- ScSn5 (space group Cmmm): DFT (r2SCAN) plasma frequency 6.46 eV, rms Fermi velocity 8.45 ×10⁵ m/s, resistivity times mean free path 10.7 ×10⁻¹⁶ Ω m², lowest plasma frequency 5.90 eV, highest plasma frequency 7.14 eV, resistivity times mean free path along best axis 8.84 ×10⁻¹⁶ Ω m²
- Ag4Zn15Al (space group P4/mmm, no. 123): DFT (r2SCAN) plasma frequency 7.89 eV, rms Fermi velocity 10.9 ×10⁵ m/s, resistivity times mean free path 9.57 ×10⁻¹⁶ Ω m², lowest plasma frequency 6.91 eV, highest plasma frequency 8.34 eV, resistivity times mean free path along best axis 8.61 ×10⁻¹⁶ Ω m²